1. SnKFI<sub>2</sub> (space group P2<sub>1</sub>/m), biaxially strained by +1.5% in the (001) plane: rVV10 (remark: without LO-TO splitting) highest zone-center phonon 369 cm⁻¹
2. WMoGa<sub>2</sub>O<sub>8</sub>F<sub>2</sub> (space group P-4m2): PBEsol (remark: without LO-TO splitting) highest zone-center phonon 1005 cm⁻¹